At the HSE06 level, fluorine incorporated on the oxygen sublattice in polar orthorhombic HfO2 in Pca21 (3-fold Hf-coordinated O site, mean distance 2.10 Å, total magnetic moment 1 μB for q = 0 and 0 μB for q = -1, metastable configuration for q = 0) (remark: one charge is never the lowest (negative U); such values missed their lab check) shows a photoluminescence linewidth at 0 K for recombination of a valence-band hole with the defect in charge state -1 of 0.48 eV.